DFT results

| Compound | Symmetry | System | Theory | Remark | Result | experiment |
|---|---|---|---|---|---|---|
| Mo8BS16Br3 | P-3 | - | r2SCAN+rVV10 | - | ρ 4.56 g/cc; energy relative to competing phases 4 meV atom⁻¹; cohesive energy per atom 4.78 eV per atom | - |
| Cs3VSe4 | Pnma, orthorhombic | - | HSE | - | computed band gap 2.40 eV | - |
| CdZnTeSe | R3m, rhombohedral | - | r²SCAN | - | E_form -0.68 eV per atom | - |
| InGeSiP | Pmn21, orthorhombic | - | r2SCAN+rVV10 | - | atomic volume 23.1 Å³/atom | - |
| Mg4Cu3ZnGe4 | P-43m, cubic | - | r2SCAN+rVV10 | - | E_form -0.14 eV per atom | - |
| ZnIr2Te4 | Fd-3m | - | HSE | - | computed band gap 1.04 eV | - |
| Li3LaTi2Nb2O12 | R3, rhombohedral | - | HSE | - | static relative permittivity 164.6 | - |
| ZnIr2Se4 | Fd-3m | - | r²SCAN | - | G 45 GPa; elastic modulus 117 GPa | - |
| Cr4C3N | P-6m2 | - | r²SCAN | - | cohesive energy per atom 5.30 eV per atom; D(EF) 0.279 per eV per atom | - |
| (11-2) Ba4SrGe2N6 surface | Cc, monoclinic | - | r²SCAN | - | surface energy γ 0.69 J m-2 | - |
| HgTe3 | Im-3m, cubic | start: PBEsol | G₀W₀@PBEsol | - | PBEsol+G0W0 quasiparticle lifetime of electrons 2 eV above the Fermi level 6.0 fs; electron IMFP at 2 eV from PBEsol-based G0W0 7.1 nm; τh at 2 eV (G₀W₀, PBEsol starting point) 6.4 fs; inelastic mean free path λh for holes at 2 eV from one-shot GW with a PBEsol starting point 6.1 nm; electron IMFP at 5 eV from PBEsol-based G0W0 2.7 nm | - |
| SnGeTe2 | Cm | (111) surface | r²SCAN | - | surface energy γ 0.20 J m-2 | - |
| 1T-titanium diselenide | P-3m1, trigonal | wavelength: 700, thickness: 10 | r2SCAN+D4, for the best-conducting or the mean polarisation | - | threshold energy for interband transitions to give ε″ = 1 (most conductive or averaged polarisation) 0.39 eV | - |
| Hg2In4Bi | P-1, triclinic | - | r²SCAN | - | net magnetic moment μ 0.00 μB per atom | - |
| SnGeTeSe | R3m | temperature: 300 | r2SCAN+rVV10 | - | κL along the highest-κ direction at 300 K (r2SCAN, BTE) 2.38 W/m-K; average lattice thermal conductivity κL at 300 K without isotope scattering (Boltzmann transport equation, r2SCAN) 2.04 W/m-K; Γ_4ph/Γ_total of heat-carrying phonons at 300 K (r2SCAN, BTE) 13.4 %; phonon mean free path at which the normalized cumulative κL reaches 0.5 (BTE with r2SCAN, T = 300 K) 9.3 nm; a-axis lattice thermal conductivity at 300 K (r2SCAN, phonon BTE) 2.38 W/m-K; lattice contribution to the thermal conductivity along b at 300 K (Boltzmann transport, r2SCAN meta-GGA) 2.38 W/m-K | - |
| (NO)F·3HF | R3, rhombohedral | - | r2SCAN+rVV10 | - | atomic volume 12.8 Å³/atom | - |
| B1 zirconium carbide | - | - | GGA-PBEsol | - | K0 237 GPa | bulk modulus = 223 GPa (cubic, polycrystal, 293 K) |
| AgAuAs2Te2 | C2, monoclinic | - | HSE | - | computed band gap 0.86 eV | - |
| TiTaRu4AlGe | P4/mmm, tetragonal | temperature: 300 | Boltzmann equation in PET-MAD, on a structure that the potential relaxed and DFT didn't | - | directionally averaged lattice contribution to the thermal conductivity at 300 K (MLFF + BTE) 18.29 W/m-K; lattice contribution to the thermal conductivity at 300 K, maximum over all directions (Boltzmann transport, machine-learnt potential) 18.94 W/m-K; LTC in the most thermally resistive direction at 300 K from the phonon Boltzmann equation with MLIP force constants 17.00 W/m-K; max/min LTC anisotropy at 300 K (MLIP-BTE) 1.11; mean phonon thermal conductivity κph at 300 K for isotopically pure material (Boltzmann transport, machine-learned force field) 21.05 W/m-K; mean relative phonon linewidth at 300 K (BTE, machine-learning potential) 0.34 % | - |
| RbCuTe2Se2 | P212121 | - | r²SCAN | - | computed band gap 0.93 eV | - |
| (10-10) CsK8Br surface | R3m, rhombohedral | - | r2SCAN+rVV10 | - | surface energy γ 0.15 J m-2 | - |
| Cu2ZnSiTeS3 | Cm, monoclinic | temperature: 300, mass of: S, mass: 127.6 | Boltzmann equation in r2SCAN, with S's mass set to 127.6 | - | average lattice thermal conductivity at 300 K (BTE, r2SCAN) with the atomic mass of one element changed 4.98 W/m-K; r2SCAN Boltzmann-transport lattice thermal conductivity κl along the best-conducting direction at 300 K after mass substitution on one element 5.84 W/m-K; minimum over directions of the lattice thermal conductivity κl at 300 K from r2SCAN Boltzmann transport with mass substitution on one element 4.52 W/m-K; r2SCAN-BTE phonon thermal conductivity anisotropy factor (highest/lowest direction) at 300 K after changing the atomic mass of one element 1.29; direction-averaged κL at 300 K without isotope scattering (r2SCAN phonon BTE, modified atomic mass for one element) 5.11 W/m-K; mean fractional linewidth ⟨Γ/ω⟩ at T = 300 K from the phonon BTE (r2SCAN, one element assigned a different mass) 1.65 % | - |
| ScWC2 | R-3m | - | r²SCAN | - | r2SCAN resistivity of a square wire of width 8 nm at 300 K 81.7 μΩ-cm | - |
| CaMnB4 | Pbam, orthorhombic | - | r²SCAN | - | E_form -0.44 eV per atom | - |
| MgZnS2 | P-4m2, tetragonal | temperature: 300 | Boltzmann equation in PET-MAD, on a structure that the potential relaxed and DFT didn't | - | directionally averaged lattice contribution to the thermal conductivity at 300 K (MLFF + BTE) 20.62 W/m-K; lattice contribution to the thermal conductivity at 300 K, maximum over all directions (Boltzmann transport, machine-learnt potential) 22.37 W/m-K; LTC in the most thermally resistive direction at 300 K from the phonon Boltzmann equation with MLIP force constants 17.12 W/m-K; max/min LTC anisotropy at 300 K (MLIP-BTE) 1.31; mean phonon thermal conductivity κph at 300 K for isotopically pure material (Boltzmann transport, machine-learned force field) 21.86 W/m-K; mean relative phonon linewidth at 300 K (BTE, machine-learning potential) 0.83 % | - |
| rubidium niobate | Cc, monoclinic | - | DD-r2SCANH with spin-orbit coupling | - | DD-r²SCANH direct–fundamental gap difference Eg,dir − Eg 0.30 eV | - |
| CsRb4GeAs3 | Pnma, orthorhombic | - | HSE | - | computed direct band gap 0.98 eV; ρ 3.71 g/cc; energy relative to competing phases -14 meV atom⁻¹ | - |
| BaAg4Al4 | I422, tetragonal | - | r²SCAN | - | ρ 5.76 g/cc; energy relative to competing phases 13 meV atom⁻¹; cohesive energy per atom 3.30 eV per atom; D(EF) 0.13 per eV per atom | - |
| PrRu4P12 | Im-3 | - | r²SCAN | - | ρ 5.77 g/cc; energy relative to competing phases 12 meV atom⁻¹; D(EF) 0.25 per eV per atom | - |
| Al2SeS2 | P3m1, trigonal | - | r2SCAN+rVV10 | - | area-normalized exfoliation energy 24.0 meV/Å^2 | - |
| tungsten sulfoselenide | P-6, hexagonal | - | r2SCAN+rVV10 | - | net magnetic moment μ 0.00 μB per atom | - |
| NdLuTi2O7 | Ima2 | - | r2SCAN+U | 4f moments left out | net magnetic moment μ 0.00 μB per atom | - |